First-principles data

Calculations on a neutral missing iodine atom (site 2 of 2) in a sheet of ZrI2 (36-atom host supercell) with LDA yield an ionization potential (IP) of 3.73 eV.
With r2SCAN+D3(BJ), we obtain for a sheet of HgB2C8N8 (P-3m1) (1 layer) an ionization potential (IP) of 9.95 eV.
With r2SCAN+SOC, we obtain for the BaMgS2 (100) surface (Pnma) (film thickness 7.1 Å) an ionization potential (IP) of 5.26 eV.
Calculations on the Ag2GeSSe2 (100) surface (Cmc2_1) (film thickness 6.1 Å) with r²SCAN yield an ionization potential (IP) of 5.69 eV.
Calculations on the RbAuBr4 (001) surface (P2_1/c) (film thickness 17.5 Å) with mBEEF yield an ionization potential (IP) of 7.27 eV.
With r²SCAN, we obtain for the (010) surface of Cs2PbBrI3 (Immm) (9.3 Å film) an ionization potential (IP) of 5.57 eV.
Calculations on the (010) surface of InGaPSb (Cm) (10.6 Å film) with MS-B86bl yield an ionization potential (IP) of 4.81 eV.
Calculations on the In2Al2AsSb3 (010) surface (P1) (film thickness 6.6 Å) with PBEsol yield an ionization potential (IP) of 4.81 eV.